Computed values

| Crystal | Symmetry | Case | Method | Energy of cleavage [J m⁻²] |
|---|---|---|---|---|
| HfZrSe2Te2 | P2/m | sheet, 1 layer | optB88-vdW | 0.36 |
| HfSe6SnZr | P312, #149 | two-dimensional structure, number of layers: 1 | PBE+D3(BJ) | 0.39 |
| 1T-tin diselenide | P-3m1, #164 | two-dimensional structure, 3 layers thick | PBE+D3(BJ) | 0.38 |
| S4SnTi | P2/m, #10 | two-dimensional structure, 2 layers thick | PBE+D3(BJ) | 0.43 |
| hafnium ditelluride | P-3m1, #164 | two-dimensional structure, 5 layers thick | PBE+D3(BJ) | 0.55 |
| 6H-CdI2 | P-3m1 | sheet, 3 layers | PBE+D3(BJ) | 0.23 |
| GST124 | R3m, #160 | two-dimensional structure, 2 layers thick | r2SCAN+rVV10 | 0.35 |
| BiSbTe3 | R3m, #160 | two-dimensional structure, 3 layers thick | MACE-MPA-0+D3(BJ) (machine-learned potential) | 0.50 |